Computed values

We ran DFT-PBEsol on a (11-20)-oriented Al2CuAg surface [P-6m2, No. 187] (d_slab = 7.1 Å) and found that its surface energy per unit area is 1.02 J/m2.